| Compound | Space group | Case | Theory | Formation energy [eV] |
|---|---|---|---|---|
| Nb$_{11}$W$_{5}$ | Pm$\bar{3}$m, #221 | neutral vacancy on the niobium sublattice (V$_{Nb}$) (next to 3 Nb and 5 W), W-rich limit, 32-atom supercell | r2SCAN meta-GGA | 3.91 |
| UPdSn | P63/mmc | neutral U vacancy, 36-atom cell, from the pure elements | DFT (PBEsol) | 1.08 |